{"compound": "Mg2MnF6", "space_group": "P42/mnm", "method": "r2SCAN+U, with HSE06's ε∞", "static dielectric constant ε0": 5.8}